| Compound | Symmetry | Method | Imaginary dielectric function ε_2 (interband only) at 0.5 eV | Imaginary dielectric function ε_2 (interband only) at 0.75 eV | Imaginary dielectric function ε_2 (interband only) at 1 eV | Imaginary dielectric function ε_2 (interband only) at 1.25 eV | Imaginary dielectric function ε_2 (interband only) at 1.5 eV | Imaginary dielectric function ε_2 (interband only) at 2 eV |
|---|---|---|---|---|---|---|---|---|
| orthorhombic Mg2 Ni1 Zn1 | Imm2 | r²SCAN | 51 | 27 | 23 | 17 | 20 | 24 |